PET-OMat-S (machine-learned potential) gives rhombohedral NiZn2Ba (R3m) an atomic volume of 23 Å³/atom.
r2SCAN meta-GGA predicts that monoclinic NiCoPd2 (C2/m) has an atomic volume of 13 Å³/atom.
r2SCAN meta-GGA predicts that cubic RhTi3 (Pm-3m) has an enthalpy of formation of -0.3 eV per atom.
PET-OMat-S+D3(BJ) (machine-learned potential) gives rhombohedral ordered Hg0.2Zn0.8Se0.4Te0.6 (R3m) an atomic volume of 27 Å³/atom.
r2SCAN meta-GGA gives tetragonal Ni5V (P4/mmm) a DOS near EF (about ±0.2 eV) of 1.075 states/eV per atom, a degree of spin polarisation around EF of -48.24 % and a max. atomic spin moment ms of 0.831 μ_B.
WC predicts that YSc2Rh3 (P4/mmm) has a theoretical band gap Eg of 0.0 eV.
HSE06 hybrid DFT predicts that Ni5GeSn (P4/mmm) (remark: without LO-TO splitting) has a maximum zone-center phonon frequency (no LO-TO splitting) of 288 1/cm.
DFT (PBEsol) gives monoclinic Ba2SiSe5 (Cm) a transverse acoustic velocity vT in polycrystalline form of 1.419 km/s and a Debye characteristic temperature from elastic data of 153.7 K.